Computed values

| compound | case | theory | shortest Al(adsorbate)-H(surface) bond length [angstrom] | largest change in Al-Cl bond length on adsorption [angstrom] | largest change in Al-C bond length on adsorption [angstrom] |
|---|---|---|---|---|---|
| AlMe2Cl adsorbed on Ge(110) with one H on each top Ge atom | undissociated, 0.74 molecules/nm² | r2SCAN+rVV10 | 2.00 | 0.028 | 0.012 |